DFT results

We ran r2SCAN+rVV10 on antiperovskite La3SnN and found that its reflectance (450 nm) is 43 %, its reflectance (550 nm) is 44 %, its reflectance (633 nm) is 43 % and its reflectance (650 nm) is 43 %.

We ran r2SCAN+rVV10 on C30H22Co2N4O10 in P-1 and found that its shear modulus is 14.2 GPa, its Young's modulus is 37.7 GPa, its Poisson ratio is 0.32, its density is 1.96 g/cm³, its hydrostatic bulk modulus is 20.5 GPa and its universal anisotropy index is 11.

We ran r2SCAN+rVV10 on La4SnTeSe2 in Imma and found that its elastic constant (C11) is 106 GPa, its elastic constant (C12) is 66.2 GPa, its elastic constant (C13) is 15.3 GPa, its elastic constant (C22) is 108 GPa, its elastic constant (C23) is 17.7 GPa and its elastic constant (C33) is 157 GPa.

We ran r2SCAN on La2Mg2Ru in C2/c and found that its mean Bader charge (La) is 0.82 e, its mean Bader charge (Mg) is 0.67 e and its mean Bader charge (Ru) is -2.98 e.

We ran r2SCAN+rVV10 on Tl2SrSnCl6 in R3 and found that its field gradient Vzz (Sr) is 1.86 ×10²¹ V/m², its field gradient's asymmetry (Sr) is 0.00, its quadrupole coupling size (Sr) is 13.7 MHz, its highest NQR line (Sr) is 2.29 MHz, its field gradient Vzz (Sn) is -0.33 ×10²¹ V/m² and its field gradient's asymmetry (Sn) is 0.00.

We ran r2SCAN+rVV10 on C15H14N2O4 in C2/c and found that its electrons per atom (filled shells, C 2p) is 2.7, its band centre from the valence band top (filled shells, C 2p) is -4.76 eV, its electrons per atom (filled shells, H 1s) is 0.7, its band centre from the valence band top (filled shells, H 1s) is -5.20 eV, its electrons per atom (filled shells, O 2p) is 4.4 and its band centre from the valence band top (filled shells, O 2p) is -3.53 eV.

We ran HSE06 on TlGeVCl6 in P312 and found that its theoretical band gap is 1.9 eV.

We ran r2SCAN on YbAm2NbO6 in P21/c (remark: One compound that might be among its lowest competing phases, Yb5Am11O24 (structure by analogy, space group P1, with 40 atoms in its primitive cell), went uncalculated, so the energy above the hull may be too low) and found that its energy above hull is 0.0 meV/atom.

We ran r2SCAN on ZrZnGa in P-6m2 and found that its energy of formation is -0.6 eV/atom.

We ran r2SCAN+rVV10 on HgBrCl in P21/m and found that its energy of formation is -0.7 eV/atom.

When Ba2PtAu3Ga4 in P-4m2 is calculated with r2SCAN, the energy of formation is -0.7 eV/atom.

We ran r2SCAN+rVV10 on cobalt monosulfide in P4/nmm and found that its electrons per atom (filled shells, Co 3d) is 7.8, its band centre from the Fermi level (filled shells, Co 3d) is -2.43 eV, its electrons per atom (filled shells, S 3p) is 4.4 and its band centre from the Fermi level (filled shells, S 3p) is -5.35 eV.

We ran r2SCAN on K4PbNp3O12 in Im-3m and found that its energy above hull is 0.0 meV/atom, its cohesive energy is 5.34 eV/atom, its density is 6.49 g/cm³ and its formation energy with spin-orbit coupling is -2.687 eV/atom.

When Fr2NaCrH6 in P-3m1 is calculated with HSE06, the theoretical least direct gap is 4.72 eV and the theoretical band gap with spin-orbit coupling is 4.71 eV.

We ran r2SCAN on Ba2Mg3Ga2 in C2/m and found that its quadrupole coupling size (Ga) is 21.5 MHz and its highest NQR line (Ga) is 10.8 MHz.

When Pt2AgZn3 in P4/mmm is calculated with r2SCAN, the unscreened plasma energy of free electrons is 6.98 eV, the least unscreened plasma energy over polarisations is 6.34 eV, the plasmonic quality −ε1/ε2 at 633 nm is 0.83, the sunlight absorbed by an opaque piece is 31 %, the daylight through a 10 nm film is 37 % and the width of hyperbolic range is 0.00 eV.

We ran HSE06 on Ba2Mg2CuP3 in P63/mmc and found that its theoretical least direct gap is 1.61 eV and its theoretical band gap with spin-orbit coupling is 1.03 eV.

When Ca2Mg(CO3)3 in P31c is calculated with r2SCAN shifted to the HSE06 gap, the refractive index at long wavelengths is 1.62, the electronic permittivity is 2.63, the refractive index at 589 nm is 1.64, the birefringence at long wavelengths is 0.160, the birefringence at 589 nm is 0.167 and the Abbe number is 68.

We ran r2SCAN on ScB12C2 in Imma and found that its hydrostatic bulk modulus is 244 GPa.

When Pd5Cu3 in Cmmm is calculated with r2SCAN, the bulk modulus is 176 GPa.

We ran r2SCAN on SmNi2P2 in I4/mmm and found that its reflectance (450 nm) is 44 %, its reflectance (550 nm) is 45 %, its reflectance (633 nm) is 47 % and its reflectance (650 nm) is 48 %.

When K2CoBr5 in I4mm is calculated with r2SCAN+U+rVV10, the effective density of valence states at 300 K is 5.7e+19 per cm³, the distance to the next valence band of its spin is 0.00 eV and the distance to the valence top of the other spin is 0.15 eV.

We ran r2SCAN on Ba6Ag5Au in Cmmm and found that its mean Bader charge (Ba) is 1.15 e, its mean Bader charge (Ag) is -1.10 e and its mean Bader charge (Au) is -1.39 e.

When Hf6Fe5Co in Immm is calculated with r2SCAN, the volume is 15 Å³/atom.

When LiCaCeCl6 in P-31c is calculated with r2SCAN+U shifted to the HSE06 gap, the refractive index at long wavelengths is 1.64, the electronic permittivity is 2.70, the refractive index at 589 nm is 1.66, the birefringence at long wavelengths is 0.019, the birefringence at 589 nm is 0.020 and the Abbe number is 59.

We ran r2SCAN+rVV10 on La5Al2Te2 in Cmce and found that its resistivity times mean free path along worst axis is 58.2 ×10⁻¹⁶ Ω m² and its spin polarisation of current is 19 %.

We ran r2SCAN on RuS2 in Pnnm and found that its energy of formation is -0.7 eV/atom. When RuS2 (Pa-3) is measured, the formation enthalpy is -48.1 kcal/mol (298 K).

When C6H15NO4 in P-3 is calculated with r2SCAN+rVV10 shifted to the HSE06 gap, the refractive index at 589 nm (across c) is 1.59 and the refractive index at 589 nm (along c) is 1.60.

When CuAuAl4 in P4/mmm is calculated with r2SCAN, the unscreened plasma energy of free electrons is 7.02 eV, the least unscreened plasma energy over polarisations is 6.27 eV, the lowest plasmon is 16.17 eV, the plasmonic quality −ε1/ε2 at 633 nm is 0.21, the sunlight absorbed by an opaque piece is 32 % and the daylight through a 10 nm film is 46 %.

We ran r2SCAN on Mg3Pd4Au in Pmmm and found that its nearest neighbours (Mg–Pd) is 2.69 Å and its nearest neighbours (Pd–Au) is 2.76 Å.

We ran r2SCAN on Nb3W2Mo3 in Immm and found that its unscreened plasma energy of free electrons is 7.46 eV, its least unscreened plasma energy over polarisations is 7.07 eV, its lowest plasmon is 11.78 eV, its plasmonic quality −ε1/ε2 at 633 nm is 0.14, its sunlight absorbed by an opaque piece is 33 % and its daylight through a 10 nm film is 16 %.

We ran r2SCAN on Sr2CaGa4 in Immm and found that its width of hyperbolic range is 0.00 eV and its mean interband ε2 from 800 to 2500 nm is 20.